Calculated properties

## HfTaWN3 (#156)
DFT (PBEsol) results
formation enthalpy: -1.01 eV/atom

## Rh7Zn (#225)
HSE12s results
bulk modulus B0: 269 GPa

## MnTiF6 (#225), -1% biaxial strain in the (111) plane
DFT (PBEsol) results
cell parameter a: 7.889 angstrom
density: 2.934 g/cm3
mean NN distance: 1.899 angstrom
smallest first-neighbour distance of manganese: 2.070 angstrom
maximum first-shell Mn–neighbour separation r_max: 2.070 angstrom
εzz (z normal to the (111) plane): 1.432 %
lab value: unstrained MnTiF6 (VF3 type, R-3c): density = 3.09 g/cm³ (powder, X-ray density)

## Ca3FeNb2O9 (#164)
hybrid DFT (HSE06) results
remark: doubtful: it includes the strain energy of another functional's geometry
formation enthalpy: -2.72 eV/atom

## TiPt5P (#123)
WC results
N(E) within ~0.2 eV of EF: 0.611 states/eV per atom

## SrPbGeSe4 (Ama2)
MN12-SX results
strong-absorption onset (α = 10 μm⁻¹): 2.623 eV
589 nm reflectivity: 26.91 %
index of refraction at 589 nm: 3.156
extinction coefficient at 589 nm: 0.003
index of refraction at 193 nm: 1.948
extinction coefficient at 193 nm: 1.966

## In3AlP3As (Amm2)
DFT-LDA results
calculated band gap Eg: 0.49 eV

## Fe3Co4Sn2 (#164)
OFR2 results
N(E) within ~0.2 eV of EF: 0.546 states/eV per atom
degree of spin polarisation around EF: -31.84 %
highest spin moment of any atom: 2.928 Bohr magnetons

## MnPd5Bi (#123), spins up-up-down
optB86b-vdW results
remark: doubtful
E − E(FM start): 35.98 meV per Mn atom

## Ti2Rh (#139), at 5 GPa
DFT (r2SCAN) results
ΔV/V: -2.714 %

## RhCo7 (#187), +2.4% biaxial strain in the (11-20) plane
DFT (r2SCAN) results
N(E) within ~0.2 eV of EF: 0.828 states/eV per atom
degree of spin polarisation around EF: -66.60 %
highest spin moment of any atom: 1.966 Bohr magnetons
strain energy per atom: 13.08 meV/atom
mean in-plane normal stress in the tension-positive convention: 7.913 GPa

## Sc5MnPd4 (#123), spins alternating (110) planes
DFT (r2SCAN) results
remark: doubtful
highest spin moment of any atom: 4.445 Bohr magnetons
energy difference ΔE with respect to the ferromagnetically initialised state: 29.07 meV per Mn atom

## Ba2Pd3SiZn4 (#21)
DFT (PBEsol) results
volume per atom: 20.1 Å³ per atom

## Ba2IrPtIn4 (#38), -1% uniaxial strain along [010]
DFT (PBEsol) results
remark: doubtful
N(E) within ~0.2 eV of EF: 0.398 states/eV per atom

## Ga4N2PAs (#8)
DFT (r2SCAN) results
volume per atom: 16.2 Å³ per atom

## Ba3Sc2Bi4 (#12), +1.5% biaxial strain in the (100) plane
PET-MAD-S 1.6+D3(BJ) (machine-learned potential) results
volume per atom: 39.7 Å³ per atom

## KPH (P1), +3% uniaxial strain along [100], other dimensions held
PET-OMat-S (machine-learned potential) results
remark: doubtful: this method may have relaxed the cell to another structure than the given one
strain energy per atom: 1.554 meV/atom
uniaxial stress (tension positive): 0.571 GPa

## 3R-CaGe2 (#166)
LAK results
volume per atom: 24.8 Å³ per atom

## PdGe (#216)
AM05 results
remark: doubtful: it includes the strain energy of another functional's geometry
energy per atom referenced to the Pnma structure: 562.4 meV/atom

## TiW2Mn (#129), +1.2% biaxial strain in the (001) plane
DFT (PBEsol) results
volume per atom: 14.5 Å³ per atom

## Co2Sb3 (#167)
PET-OMat-S (machine-learned potential) results
remark: without LO-TO splitting
highest phonon wavenumber at q = 0 (without LO–TO splitting): 241 cm-1

## Mg4RuCu3 (#123), on the lattice of Mg4RuAg3
DFT (r2SCAN) results
N(E) within ~0.2 eV of EF: 0.610 states/eV per atom

## Ruddlesden-Popper Sr2TiO4, +0.5% biaxial strain in the (001) plane
vdW-DF-cx results
hole conductivity effective mass (directional harmonic mean): 1.450 mₑ
strain energy per atom: 0.454 meV/atom
mean in-plane normal stress in the tension-positive convention: 1.369 GPa

## CuSiF6 (P-1)
DFT (PBEsol) results
volume per atom: 11.1 Å³ per atom